Simulation summary

L10 FePd in P4/mmm, (110) surface plane, 7.7 Å film by DFT (PBE) → average nearest-neighbor distance 2.599 Å, extent of the slab's atomic coordinates along the surface normal 5.816 Å, shortest interatomic contact 2.571 Å
SnSi3 in Pmn21, (100) surface plane, 6.0 Å film, hydrogen-capped by r2SCAN meta-GGA → E_vac − E_CBM 3.3 eV
tetragonal WSi2, (001) surface plane, 15.6 Å film by r2SCAN+SOC → D(E) averaged from about 0.2 eV below to about 0.2 eV above EF 0.271 states/eV per atom
Ag5Pb2O6 in P-31m, antimony replacing lead (Sb_{Pb}), 1 in 4 by DFT (PBE) → substitution energy -1.9 eV
Zr2S3Te, isolated sheet by DFT (PBE) (remark: doubtful) → D(E) averaged from about 0.4 eV below to about 0.4 eV above EF 0.147 states/eV per atom
HfZrO4 in P21/c, (010) surface plane, 7.3 Å film by HSE06@PBE → E_vac − E_CBM 3.1 eV
Na3TaS4 in P-43m, neutral sulfur-site vacancy (V_{S}), 32-atom cell, from the pure elements by DFT-LDA (remark: doubtful: it includes the strain energy of another functional's geometry) → defect formation enthalpy ΔHf 3.8 eV
La2SnS5 in Pbam, (100) surface plane, 11.9 Å film by DFT (PBE) → IP 5.6 eV
CoAg2Cu in C2/m, (010) surface plane, 4.0 Å film by PW91 → work function φ 4.2 eV
W2Mo2S5Se3 in Cm, isolated sheet, 2 layers by HSE06@PBE → calculated lowest direct bandgap 1.964 eV
RuPtCoAl3 in P4mm by DFT (PBEsol) (remark: doubtful: the average over energy may be far from the value at the Fermi level itself, and can even change the other way) → spin polarisation in the vicinity of the Fermi level 0.86 %
PbSnSTe in R3m, silver replacing tin (Ag_{Sn}), 1 in 7 by DFT (PBEsol) → lattice constant a 4.288 Å, c 20.79 Å, average nearest-neighbor distance at the 6-coordinate dopant site 2.904 Å, relative change in volume per atom -2.215 %
Ga3Al2As4P in Cm by PET-OMAD-S (machine-learned potential) → Hill-averaged shear modulus GH 37.09 GPa, polycrystalline Young's modulus (Hill) 94.05 GPa, largest normal-mode wavenumber at the simulation cell's Brillouin-zone center 407.1 1/cm, mixing enthalpy with respect to Cm Ga3Al2P5 and Cm Ga3Al2As5 3.863 meV atom⁻¹
Ga2AlSb3 in P3m1, neutral aluminum-on-antimony antisite defect (Al_{Sb}) (next to 4 Ga), 24-atom cell by DFT (PBEsol) → average outward movement of the atoms coordinating the defect site -0.104 Å, largest host-atom relaxation distance 0.116 Å
FeCo2Ni3 in C2/m by DFT (PBEsol) → net spin moment 1.3 Bohr magnetons per atom
SnSb2Te4 in R-3m, isolated sheet, 2 layers by SCAN → E_vac − E_CBM 4.4 eV
NiVTe4 in P21/m, (010) surface plane, 7.2 Å film by DFT (PBEsol) → work function φ 4.7 eV
In2PBr in Pmn21, (100) surface plane, 8.3 Å film by RPBE → E_vac − E_CBM 4.2 eV
Hf4NbC5 in I4/mmm, (110) surface plane, 4.6 Å film by DFT (PBEsol) → work function φ 3.2 eV
ScBi2FeO6 in R3, neutral oxygen-site vacancy (V_{O}) (site 1 of 2), 30-atom cell by r2SCAN meta-GGA (remark: not the ground state; doubtful: the moment doesn't fit the electron count, so bands are partly filled on this k-mesh) → net spin magnetic moment per cell 13.5 μB, largest single-site spin moment (m_max) 3.760 μB
Fe2CoNiAl4 in P4/mmm by DFT (PBE) → D(E) averaged from about 0.4 eV below to about 0.4 eV above EF 0.528 states/eV per atom, mixing enthalpy with respect to Fm-3m FeNiAl2 and Fm-3m FeCoAl2 -17.69 meV atom⁻¹
PtCu3 in Pm-3m by DFT (PBE) → cell volume per atom 13 A^3/atom
Cd4Te3Se in P-43m, neutral cadmium interstitial (Cd_{i}), 32-atom cell by r2SCAN meta-GGA (remark: doubtful) → net spin magnetic moment per cell 0.250 μB, largest single-site spin moment (m_max) 0.069 μB
sinoite (Si2N2O), (110) surface plane, 4.7 Å film by HSE06@PBE → calculated Eg 4.8 eV
H5As3O10 in P-1, neutral oxygen-site vacancy (V_{O}) (site 2 of 5), 36-atom cell, from the pure elements by r2SCAN+D3(BJ) → defect formation enthalpy ΔHf 2.9 eV
MgZn4CdO6 in P3m1 by r2SCAN meta-GGA → effective mass of electrons 0.21 m₀
anatase HfO2, (001) surface plane, 5.2 Å film by DFT (PBEsol) → specific surface energy 1.4 J m-2
Ag3Cd in Pnnm, (100) surface plane, 5.0 Å film by MACE-MPA-0 (machine-learned potential) → specific surface energy 0.6 J m-2
CoWP in Pnma, (010) surface plane, 3.8 Å film by DFT (PBEsol) (remark: doubtful: it includes the strain energy of another functional's geometry) → specific surface energy 2.6 J m-2
CdZnO2 in P3m1, (11-20) surface plane, 8.4 Å film by DFT (PBEsol) → calculated Eg 0.7 eV
mitrofanovite Pt3Te4 in R-3m, (10-11) surface, 10.3 Å film by DFT (PBE) → specific surface energy 0.7 J m-2
As2FeAlO6 in R3m, neutral arsenic-on-iron antisite defect (As_{Fe}), 40-atom cell by DFT-LDA → net spin magnetic moment per cell 15 μB, largest single-site spin moment (m_max) 4.089 μB